{"formula": "Ca2GeSiN4", "sg": "I-4", "case": "Ca on Ge's site, in equilibrium with the phases into which the crystal would decompose", "xc": "r2SCAN with HSE06 band edges", "formation energy with Fermi level in mid gap [eV]": 3.31}
{"formula": "CuLuSrS3", "sg": "Cmcm, no. 63", "case": "substitutional lanthanum impurity at the strontium site, defect formation energy minimized over growth conditions", "xc": "r2SCAN with HSE06 band edges", "formation energy with Fermi level in mid gap [eV]": 0.07}
{"formula": "TaAg3S4", "sg": "P-43m, no. 215", "case": "substitutional nitrogen impurity at the sulfur site, defect formation energy minimized over growth conditions", "xc": "r2SCAN+rVV10 with HSE06 band edges", "remark": "further charges may be stable", "formation energy with Fermi level in mid gap [eV]": 2.84}
{"formula": "Ca3Ge2P4", "sg": "P21/c, no. 14", "case": "substitutional nitrogen impurity at the phosphorus site, crystallographic site 4e at (0.04, 0.69, 0.22), synthesis conditions most favoring the defect", "xc": "r2SCAN with HSE06 band edges", "formation energy with Fermi level in mid gap [eV]": 1.45}
{"formula": "beta-thallium tellurite", "case": "oxygen-site vacancy, crystallographic site 4e at (0.41, 0.7, 0.3), synthesis conditions most favoring the defect", "xc": "r2SCAN+rVV10 with HSE06 band edges", "remark": "further charges may be stable", "formation energy with Fermi level in mid gap [eV]": 1.00}
{"formula": "alpha-beryllium iodide", "case": "substitutional lithium impurity at the beryllium site, in equilibrium with the host's decomposition products", "xc": "r2SCAN+rVV10 with HSE06 band edges", "remark": "further charges may be stable", "formation energy with Fermi level in mid gap [eV]": 0.45}
{"formula": "KZr(HPO4)(PO4)", "sg": "P2/c", "case": "H vacancy, in the growth that favours it most", "xc": "r2SCAN with HSE06 band edges", "formation energy with Fermi level in mid gap [eV]": 0.52}
{"formula": "CaCo2O4", "sg": "Pnma", "case": "Ca on Co's site, site 4c at 0.06 0.25 0.39, in the growth that favours it most", "xc": "r2SCAN with HSE06 band edges", "remark": "further charges may be stable", "formation energy with Fermi level in mid gap [eV]": 2.27}
{"formula": "Sr2P2S6", "sg": "P21/c, no. 14", "case": "substitutional oxygen impurity at the sulfur site, crystallographic site 4e at (0.09, 0.2, 0.94), synthesis conditions most favoring the defect", "xc": "r2SCAN with HSE06 band edges", "remark": "further charges may be stable", "formation energy with Fermi level in mid gap [eV]": 0.45}
{"formula": "Ti2BaF10", "sg": "C2/c, no. 15", "case": "fluorine-site vacancy, 8f (0.08, 0.36, 0.55), growth conditions giving the lowest defect formation energy", "xc": "r2SCAN with HSE06 band edges", "remark": "further charges may be stable; Its formation energy is below zero at every Fermi level, so either the crystal takes up this defect in bulk, or a competing phase that would limit it isn't listed", "formation energy with Fermi level in mid gap [eV]": -2.01}
{"formula": "wurtzite zinc telluride", "case": "zinc-site vacancy, defect formation energy minimized over growth conditions", "xc": "r2SCAN+rVV10 with HSE06 band edges", "formation energy with Fermi level in mid gap [eV]": 0.12}
{"formula": "massicot (lead monoxide)", "case": "lithium interstitial, defect formation energy minimized over growth conditions", "xc": "r2SCAN+rVV10 with HSE06 band edges", "formation energy with Fermi level in mid gap [eV]": 0.93}
{"formula": "calcite-type scandium borate", "case": "substitutional nitrogen impurity at the oxygen site, defect formation energy minimized over growth conditions", "xc": "r2SCAN with HSE06 band edges", "remark": "further charges may be stable", "formation energy with Fermi level in mid gap [eV]": 2.44}
{"formula": "TiSrSiO5", "sg": "C2/c, no. 15", "case": "titanium-site vacancy, defect formation energy minimized over growth conditions", "xc": "r2SCAN with HSE06 band edges", "remark": "further charges may be stable", "formation energy with Fermi level in mid gap [eV]": 5.61}
{"formula": "LaV2O9I", "sg": "Pbcm, no. 57", "case": "hydrogen interstitial, in equilibrium with the host's decomposition products", "xc": "r2SCAN with HSE06 band edges", "remark": "further charges may be stable", "formation energy with Fermi level in mid gap [eV]": 0.68}
{"formula": "Hf2Al2Ca2O9", "sg": "Pbcn, no. 60", "case": "calcium-site vacancy, defect formation energy minimized over growth conditions", "xc": "r2SCAN with HSE06 band edges", "formation energy with Fermi level in mid gap [eV]": 0.52}
{"formula": "Al2CaBa2As4", "sg": "C2/m, no. 12", "case": "aluminum-on-calcium antisite, defect formation energy minimized over growth conditions", "xc": "r2SCAN+rVV10 with HSE06 band edges", "formation energy with Fermi level in mid gap [eV]": 0.84}
{"formula": "In3AsSe6", "sg": "P-1, no. 2", "case": "arsenic-on-indium antisite, Wyckoff position 2i (0.35, 0.64, 0.64), at the chemical potential limit that most favours the defect", "xc": "r2SCAN+rVV10 with HSE06 band edges", "formation energy with Fermi level in mid gap [eV]": 0.17}
{"formula": "gallium vanadate", "sg": "Cmcm, no. 63", "case": "hydrogen interstitial, defect formation energy minimized over growth conditions", "xc": "r2SCAN with HSE06 band edges", "formation energy with Fermi level in mid gap [eV]": 0.24}
{"formula": "La4N2Se3", "sg": "C2/c", "case": "Mg on La's site, site 8f at 0.16 0.42 0.57, in the growth that favours it most", "xc": "r2SCAN+rVV10 with HSE06 band edges", "formation energy with Fermi level in mid gap [eV]": 1.50}
{"formula": "2H-molybdenum diselenide", "case": "molybdenum-site vacancy, defect formation energy minimized over growth conditions", "xc": "r2SCAN+rVV10 with HSE06 band edges", "formation energy with Fermi level in mid gap [eV]": 3.57}
{"formula": "magnesium tetraphosphide", "sg": "P21/c, no. 14", "case": "magnesium-site vacancy, defect formation energy minimized over growth conditions", "xc": "r2SCAN with HSE06 band edges", "remark": "further charges may be stable", "formation energy with Fermi level in mid gap [eV]": 2.08}
{"formula": "α-NaFeO2-type HfSrN2", "case": "native hafnium interstitial, defect formation energy minimized over growth conditions", "xc": "r2SCAN with HSE06 band edges", "remark": "further charges may be stable", "formation energy with Fermi level in mid gap [eV]": 3.33}
{"formula": "KAgHfTe2Se", "sg": "P21/m", "case": "Se vacancy, in the growth that favours it most", "xc": "r2SCAN+rVV10 with HSE06 band edges", "formation energy with Fermi level in mid gap [eV]": 2.37}
{"formula": "AgRb2As3Se6", "sg": "P21/c, no. 14", "case": "substitutional nitrogen impurity at the selenium site, crystallographic site 4e at (0.22, 0.11, 0.92), synthesis conditions most favoring the defect", "xc": "r2SCAN+rVV10 with HSE06 band edges", "remark": "further charges may be stable", "formation energy with Fermi level in mid gap [eV]": 2.30}
{"formula": "Ba3AlB3O9", "sg": "R-3, no. 148", "case": "boron-site vacancy, defect formation energy minimized over growth conditions", "xc": "r2SCAN with HSE06 band edges", "formation energy with Fermi level in mid gap [eV]": 2.07}
{"formula": "Hf2TeS6", "sg": "C2/m, no. 12", "case": "substitutional promethium impurity at the tellurium site, defect formation energy minimized over growth conditions", "xc": "r2SCAN+rVV10 with HSE06 band edges", "remark": "further charges may be stable", "formation energy with Fermi level in mid gap [eV]": 0.53}
{"formula": "SnMgAg2S4", "sg": "P-42m, no. 111", "case": "substitutional antimony impurity at the tin site, defect formation energy minimized over growth conditions", "xc": "r2SCAN with HSE06 band edges", "formation energy with Fermi level in mid gap [eV]": 0.72}
{"formula": "Nb3Bi7O18", "sg": "P1, no. 1", "case": "hydrogen interstitial, defect formation energy minimized over growth conditions", "xc": "r2SCAN with HSE06 band edges", "formation energy with Fermi level in mid gap [eV]": 0.23}
{"formula": "TaCu2AgSe4", "sg": "P-42m, no. 111", "case": "substitutional fluorine impurity at the selenium site, defect formation energy minimized over growth conditions", "xc": "r2SCAN+rVV10 with HSE06 band edges", "formation energy with Fermi level in mid gap [eV]": 2.58}
{"formula": "inverse perovskite Sr3GeO", "sg": "Pnma, no. 62", "case": "germanium-on-oxygen antisite, defect formation energy minimized over growth conditions", "xc": "r2SCAN+rVV10 with HSE06 band edges", "remark": "further charges may be stable", "formation energy with Fermi level in mid gap [eV]": 3.46}
{"formula": "GaZnCuSe3", "sg": "Cm, no. 8", "case": "selenium-site vacancy, 2a site (0.5, 0, 0.76), most favorable growth conditions for the defect", "xc": "r2SCAN with HSE06 band edges", "remark": "further charges may be stable", "formation energy with Fermi level in mid gap [eV]": 2.12}